alpha-quartz SiO2 in P3221, As on Si's site next to B on Si's site, in its lowest form at each charge; HSE06 (remark: the supercell may bias an open shell's anisotropy; not checked against measurements); lowest principal value of the elastic dipole (positive if it expands the crystal) (charge +1, Fermi level at the valence band top): -6.6 eV; middle principal value of the elastic dipole (positive if it expands the crystal) (charge +1, Fermi level at the valence band top): -4.3 eV; highest principal value of the elastic dipole (positive if it expands the crystal) (charge +1, Fermi level at the valence band top): -3.6 eV
clean, distorted cubic TaN(100) surface, Hf atom (bonded to 3 N and 5 C, and to N of the surface) of intact adsorbed HfCp(NMe2)3, adsorbed at an areal density of 0.65/nm²; RPBE ΔSCF on r2SCAN+rVV10 geometries (remark: not checked against measurements; the thin slab distorts; the surface is metastable, as it has a lower form; the slab is probably too thin, so it may be 0.4 eV off; a bond of the surface opens; less sure for a transition metal in a compound); core-level Hf 4f7/2 binding-energy shift (relative to Hf bonded to 3 N and 5 C in gaseous HfCp(NMe2)3, after adding the adsorbate-free surface's work function): -1.43 eV
nitrogen substituting for oxygen in amorphous InGaZnO<sub>4</sub> generated with a cooling rate of 3 K/ps; HSE06 (remark: a learned potential made the glass; not checked against measurements, and a related check on crystals missed; a single hole may be bound too weakly); standard deviation over sites of the transition level (+1/0): 0.29 eV; standard deviation over sites of the transition level (0/-1): 0.33 eV; standard deviation over sites of the transition level above valence band (+1/0): 0.27 eV; standard deviation over sites of the transition level above valence band (0/-1): 0.35 eV
amorphous Ga-Zn oxide (Ga:Zn = 1:5), Zn atom (with a share of the trapped electrons; neighbours O at 2.07, 2.17 and 2.21 Å; H at 1.74 Å; nearest metal Zn at 2.43 Å; 1.69 Å from the defect) at an O vacancy holding one H (charge -1; as H on metal; the missing O was bonded to 4 Zn; nearest metals Zn at 1.7 Å, Zn at 2.1 Å, Zn at 2.2 Å, Zn at 2.7 Å and Ga at 3.1 Å); r2SCAN (remark: not checked against measurements; a learned potential made the glass; it may ionize in a larger cell; metals trap two of the electrons, and in HSE06 such forms are almost never as stable as charge +1; without the cell's charged background, about 0.2 eV higher per unit of positive charge; with the core hole its sign may differ); initial-state Zn 1s binding-energy shift (relative to its element's mean in the defect-free film): 0.75 eV; initial-state Zn 1s binding-energy shift (relative to the same atom without the defect): 0.16 eV
LaAlSi2 in P-3m1, r2SCAN structure; PBEsol + Boltzmann transport with a constant mean free path (remark: the same calculation in r2SCAN missed its lab check; so anisotropic that a polycrystal's value can lie far from the mean); apparent carrier density from the size of the mean Hall coefficient at 295 K: 0.543 ×10²² cm⁻³; Hall mobility at 295 K per nm of mean free path: 4.83 cm²/(V s)
2,2,6,6-tetramethyl-3,5-heptanedione (enol) adsorbed on Si(100)-(2×1), with one OH and one H on each dimer, and every OH on the same side of the row, not dissociated, surface concentration 0.42E14 cm-2; RPBE-D3//r2SCAN+rVV10 (remark: not checked against measurements); adsorption energy (negative if bound): -0.73 eV
beta-silicon nitride, Se substitutional on N (Se<sub>N</sub>), minimum-energy configuration at every charge state; r2SCAN (remark: not checked against measurements); lowest principal value of the elastic dipole (positive if it expands the crystal) (charge -3, Fermi level at the valence band top): -4.0 eV; middle principal value of the elastic dipole (positive if it expands the crystal) (charge -3, Fermi level at the valence band top): 2.9 eV; highest principal value of the elastic dipole (positive if it expands the crystal) (charge -3, Fermi level at the valence band top): 25.2 eV
dissociative (e,2e) reaction of gas-phase CH<sub>2</sub>FO leading to neutral HCHO and the F⁺ ion, parent molecule: fluoromethoxy radical; B2GP-PLYP-D3(BJ)//ωB97X-D3(BJ) (remark: not checked against measurements); thermochemical threshold energy at 0 K: 19.13 eV
wurtzite GaN in P63mc, Mg on Ga's site next to a vacancy of N, charge +1, spin 1/2, about Cs symmetry; DD-PBE0 on HSE06 geometries (remark: this charge is never the stable one); net spin on all the Ga atoms: 0.54 electrons; net spin on all the Mg atoms: 0.12 electrons; net spin on all the N atoms: 0.34 electrons
gas-phase reaction InEt → InH + C2H4; ωB97M(2)//PBE0-D3(BJ) (remark: not checked against measurements); activation enthalpy at 298 K (one step): 105.3 kJ/mol
Ru(0001), with a quarter layer of O in hcp hollows (2×2), surface Ru atom (bonded to 9 Ru, and to I of the adsorbate; 1.2 Å below the adsorbate-free surface's top heavy atom) beside intact adsorbed EtI, coverage 0.99 per nm²; PBEsol ΔSCF on r2SCAN+rVV10 geometries (remark: its lab check passed, but had no case like this); core-level Ru 3d5/2 binding energy (from the Fermi level, calibrated to one measured line): 279.64 eV; core-level Ru 3d5/2 binding-energy shift (relative to the substrate's own line): -0.35 eV
breakup of free B(SiH<sub>3</sub>)Cl<sub>2</sub>⁺ into the SiH<sub>3</sub>⁺ fragment ion and its neutral partner BCl<sub>2</sub>; ωB97M-V//ωB97X-D3(BJ) (remark: not checked against measurements); dissociation energy at 0 K: 2.02 eV
MoOF4 adsorbed on Mo(110) precovered with 8.0 O per nm², 1.12 nm² cell; RPBE//rev-vdW-DF2 (remark: the same calculation in rev-vdW-DF2 missed its lab check on clean surfaces; the layer rearranges into a higher form than its reference, and a lower one may exist); adsorption energy (negative if bound): -0.45 eV
interstitial H atom in the subsurface layers of the Ni/Si-terminated NiSi(010) slab, axes b < a < c, 1.7 H atoms/nm², most stable site up to 2.15 Å deep; BEEF-vdW on rescaled rev-vdW-DF2 geometries (remark: the same calculation in rev-vdW-DF2 missed its lab check on pure metals); absorption energy (H taken from gaseous ½ H2, negative if exothermic): 0.94 eV; energy relative to H on the surface: 1.30 eV
acetylacetone (enol) adsorbed on bare α-Al2O3(0001), coverage 0.73 per nm², intact; r2SCAN+rVV10 (remark: at best metastable, as a reacted form is lower in r2SCAN+rVV10); net Bader charge on the adsorbate: -0.03 e; vacuum level shift on adsorption: -0.82 eV
2H-tungsten diselenide, interstitial H (H<sub>i</sub>); r2SCAN+rVV10 with HSE06 band edges (remark: not checked against measurements); highest stable charge: 1 e
a-InZnO (In:Zn = 1:2), O atom (neighbours Zn at 1.91 Å (which has 3 O), Zn at 1.99 Å (4 O), Zn at 2.14 Å (5 O), In at 2.24 Å (4 O); 3.3 Å from the defect) at an O vacancy holding one H (charge 0; as H on metal; the missing O was bonded to 1 In and 2 Zn; nearest metals Zn at 1.8 Å, Zn at 2.0 Å, In at 2.1 Å, In at 3.2 Å and Zn at 3.3 Å); r2SCAN (remark: not checked against measurements; a learned potential made the glass; it may ionize in a larger cell; this form is never the stable one in HSE06); isotropic ¹⁷O hyperfine coupling: -94.0 MHz; principal ¹⁷O hyperfine value (smallest in size): -87.0 MHz; principal ¹⁷O hyperfine value (middle in size): -87.0 MHz; principal ¹⁷O hyperfine value (largest in size): -108 MHz
Si<sub>2</sub>H<sub>6</sub>* → 2 SiH<sub>3</sub>* on Cl-precovered Rh(111) (4.0 Cl/nm²), lateral cell area: 1.01 nm²; r2SCAN+rVV10//rev-vdW-DF2 (remark: the same calculation in rev-vdW-DF2 missed its lab check on clean surfaces' barriers; the path may rise further; any barrier to entering the layer is left out; only an estimate, as no saddle converged; the slab's lower magnetic state isn't used; further bonds break past the saddle); energy of the transition state relative to the gas-phase reactant: -0.78 eV
gaseous BH2(CO), name: carbonyldihydridoboron; CCSD(T)//ωB97X-D3(BJ) (remark: not checked against measurements); vertical ionization energy: 8.76 eV; adiabatic ionization energy: 8.45 eV; vertical electron affinity: 1.02 eV; adiabatic electron affinity: 1.19 eV; anion vertical detachment energy: 1.28 eV
V_O near the a-HfO<sub>2</sub>/a-In<sub>3</sub>GaZn<sub>2</sub>O<sub>8</sub> interface, 2.0 Å from interface 1 in a-HfO<sub>2</sub>, coordinated by 2 Hf and 1 Zn; HSE06 (remark: one site in one model; the carrier is trapped on other atoms nearby; not converged with the cell's size; a lower structure may be missing; this method missed its lab check); effective correlation energy U (charge +1): -0.68 eV
m-hafnia, Ta substitutional on Hf (Ta<sub>Hf</sub>), net spin moment: 1 μB for charge 0, 2 μB for charge -1; HSE06 + one-dimensional multiphonon theory (remark: such values missed their lab check badly, and real capture can be far faster); direct multiphonon capture cross-section at 300 K (electron capture at charge 0): 3.1e-15 cm²; direct multiphonon capture cross-section at 150 K (electron capture at charge 0): 4.5e-15 cm²; direct multiphonon capture cross-section at 450 K (electron capture at charge 0): 2.4e-15 cm²; direct multiphonon capture coefficient at 300 K (electron capture at charge 0): 2.9e-08 cm³/s; activation energy of the capture cross-section near 300 K (electron capture at charge 0): -0.02 eV
polar orthorhombic (Pca21) ZrO2, (111) film at -1% biaxial strain, single domain, axis 1 the long one and 3 along the polarization as counted from fluorite; PBEsol (remark: not checked against measurements); piezoelectric constant e33: -1.76 C/m²; piezoelectric constant e31: -1.35 C/m²; piezoelectric constant e32: -1.84 C/m²; piezoelectric constant e15: -0.21 C/m²; piezoelectric constant e24: 0.78 C/m²
platinum silicide in Pnma, orthorhombic, freestanding [100]-oriented nanowire, 0.74 nm in diameter,, 16 atoms/cell, cell formula Pt<sub>8</sub>Si<sub>8</sub>, 300 K, I ∥ wire axis; PBEsol + non-self-consistent spin-orbit coupling on rescaled r2SCAN geometries (remark: not checked against measurements; partly reconstructed from the ideal cut; gapped, so only thermal carriers conduct and the value is very unsure); ballistic conductance: 0.818 G₀; ballistic conductance per cross-sectional area: 0.149 ×10¹⁵ S/m²; ratio to the bulk's ballistic conductance per area: 0.330; ratio to the bulk's conductivity (at the same constant relaxation time): 0.0734
boron nitride in F-43m, cubic, O solute atom at an N lattice site, coherent TB on (111),, rotation-type twin, total supercell charge +1; PBEsol on r2SCAN geometries (remark: not checked against measurements); segregation energy (on the site nearest the fault plane, negative if bound, from the side of the polar fault on which the guest's energy is lower): -0.025 eV